First-principles data

| Crystal | Symmetry | Functional | Remark | Bulk modulus K [GPa] |
|---|---|---|---|---|
| Pt2MnZr | I4/mmm | PBEsol | - | 193 |
| MnFe3Co4Ni8 | Pmm2 | MACE-MPA-0 (machine-learned potential) | - | 187 |
| Cu4Pd5W | P4/mmm | EAM (force field) | doubtful: it relaxed to a cell whose proportions differ from the given one's by over 8% | 153 |
| MoZr2Si2 | P4/mbm | r²SCAN | - | 172 |
| Co7Rh6Ir | P3m1 | PET-OMat-S (machine-learned potential) | - | 193 |
| VTi2C2 | C2/m | PBEsol | - | 204 |
| Ti2HfC2N | P3m1 | PET-OMat-S (machine-learned potential) | - | 247 |
| ordered In0.75Ga0.25Te0.125Se0.625S0.25 | Cm | MACE-MPA-0+D3(BJ) (machine-learned potential) | - | 30 |
| PbLi2Rb2O4 | C2/m | PBEsol | - | 62 |
| Ga4WCrTi4 | P4/m | MACE-MPA-0 (machine-learned potential) | - | 137 |
| Ga2Nb4BC | P-31m | SevenNet-l3i5 (machine-learned potential) | - | 170 |
| Sn2AuCu2Ag | Cmcm | PET-OMat-S (machine-learned potential) | - | 82 |
| Al12Cu4IrAgPt2 | Cm | SevenNet-l3i5 (machine-learned potential) | - | 112 |
| In3PtIr2Mg3 | P-62m | PBEsol | - | 118 |
| Cr2RhN | R3m | MACE-MPA-0 (machine-learned potential) | - | 187 |
| SnPbSSe | Cm | PBEsol | - | 57 |